{"compound": "Pb7S2Se2Te3", "space_group": "P-1", "system": "(110) surface, 8.5 Å film", "method": "r2SCAN+rVV10", "surface energy [J/m²]": 0.47}
{"compound": "(100) W₂B₃ surface", "space_group": "Imm2, #44", "system": "d_slab = 6.1 Å", "method": "HSE", "remark": "doubtful: it includes the strain energy of another functional's geometry", "surface energy [J/m²]": 3.64}
{"compound": "(100) Y₃Ir surface", "space_group": "Pnma, #62", "system": "d_slab = 10.7 Å", "method": "HSE", "remark": "doubtful: it includes the strain energy of another functional's geometry", "surface energy [J/m²]": 1.30}
{"compound": "Mg4Y5Zn", "space_group": "P4/mmm", "system": "(110) surface, 10.3 Å film", "method": "HSE12", "remark": "doubtful: it includes the strain energy of another functional's geometry", "surface energy [J/m²]": 1.09}
{"compound": "scheelite-type LuVO4", "space_group": "I41/a", "system": "(101) surface, 9.0 Å film", "method": "SevenNet-0 (machine-learned potential)", "surface energy [J/m²]": 0.90}
{"compound": "(010) Y₂ScAu surface", "space_group": "Imm2, #44", "system": "d_slab = 5.1 Å", "method": "r²SCAN", "surface energy [J/m²]": 1.05}
{"compound": "ScAg2Zn", "space_group": "P4mm", "system": "(110) surface, 4.7 Å film", "method": "GGA-PBEsol", "surface energy [J/m²]": 1.09}
{"compound": "Sc3SeS2", "space_group": "Immm", "system": "(001) surface, 22.2 Å film", "method": "SevenNet-0 (machine-learned potential)", "surface energy [J/m²]": 0.96}
{"compound": "CsSbF4", "space_group": "C2", "system": "(100) surface, 3.8 Å film", "method": "mBEEF", "remark": "doubtful: it includes the strain energy of another functional's geometry", "surface energy [J/m²]": 0.14}
{"compound": "Ge2Si7C", "space_group": "R3m", "system": "(11-20) surface, 5.6 Å film", "method": "PET-OMAD-S (machine-learned potential)", "surface energy [J/m²]": 1.02}
{"compound": "(100) Cs₂PdTe₂ surface", "space_group": "Immm, #71", "system": "d_slab = 8.1 Å", "method": "HSE", "remark": "doubtful: it includes the strain energy of another functional's geometry", "surface energy [J/m²]": 0.41}
{"compound": "(001) MnNiGe surface", "space_group": "Pnma, #62", "system": "d_slab = 10.5 Å", "method": "r²SCAN", "surface energy [J/m²]": 1.71}
{"compound": "Tl2SeI4", "space_group": "I4/mmm", "system": "(101) surface, 5.9 Å film", "method": "HSE", "surface energy [J/m²]": 0.04}
{"compound": "(110) ScAu₂Zn surface", "space_group": "Fm-3m, #225", "system": "d_slab = 4.6 Å", "method": "PET-MAD-S 1.6 (machine-learned potential)", "surface energy [J/m²]": 1.11}
{"compound": "(010) CrCo₅ surface", "space_group": "Amm2, #38", "system": "d_slab = 6.1 Å", "method": "MACE-MPA-0 (machine-learned potential)", "surface energy [J/m²]": 2.68}
{"compound": "(110) Y₃Au₂Zn surface", "space_group": "P4/mmm, #123", "system": "d_slab = 12.6 Å", "method": "WC", "remark": "doubtful: it includes the strain energy of another functional's geometry", "surface energy [J/m²]": 1.14}